{"formula": "gaseous AlMe(CF3)", "case": "name: methyl(trifluoromethyl)aluminium", "xc": "CCSD(T)//ωB97X-D3(BJ)", "remark": "not checked against measurements", "vertical ionization energy [eV]": 8.14, "adiabatic ionization energy (the cation is rearranged) [eV]": 5.75, "vertical electron affinity [eV]": 1.42, "adiabatic electron affinity [eV]": 1.82, "anion vertical detachment energy [eV]": 2.14}
{"formula": "gaseous Ge(OH)4", "case": "name: tetrahydroxygermane", "xc": "B2GP-PLYP-D3(BJ)//ωB97X-D3(BJ)", "remark": "not checked against measurements", "vertical ionization energy [eV]": 11.98, "adiabatic ionization energy [eV]": 11.01, "adiabatic electron affinity [eV]": -0.08, "anion vertical detachment energy [eV]": 2.10}
{"formula": "gaseous Hf(MeCp)", "case": "name: (methylcyclopentadienyl)hafnium", "xc": "PBE0-D3(BJ)//ωB97X-D3(BJ)", "remark": "not checked against measurements", "vertical ionization energy [eV]": 5.85, "vertical electron affinity [eV]": 0.35}
{"formula": "gaseous BEtCl2", "case": "name: dichloro(ethyl)borane", "xc": "PBE0-D3(BJ)//ωB97X-D3(BJ)", "vertical ionization energy [eV]": 10.90, "adiabatic ionization energy [eV]": 10.13}